When gaseous BBr3(PMe3) (name: tribromo(trimethylphosphine)boron) is calculated with G0W0@ωB97X-D3(BJ)//ωB97X-D3(BJ) (remark: not checked against measurements), the IE of occupied level 12, numbered from the top with degenerate levels merged is 23.1 eV, the IE of occupied level 13, numbered from the top with degenerate levels merged is 23.6 eV, the IE of occupied level 14, numbered from the top with degenerate levels merged is 24.2 eV and the IE of occupied level 15, numbered from the top with degenerate levels merged is 25.7 eV.

When gaseous GeMe3(NMe2) (name: (dimethylamino)trimethylgermane) is calculated with G0W0@ωB97X-D3(BJ)//ωB97X-D3(BJ) (remark: not checked against measurements), the IE of occupied level 12, numbered from the top with degenerate levels merged is 20.1 eV, the IE of occupied level 13, numbered from the top with degenerate levels merged is 22.0 eV, the IE of occupied level 14, numbered from the top with degenerate levels merged is 22.7 eV, the IE of occupied level 15, numbered from the top with degenerate levels merged is 22.9 eV and the IE of occupied level 16, numbered from the top with degenerate levels merged is 27.2 eV.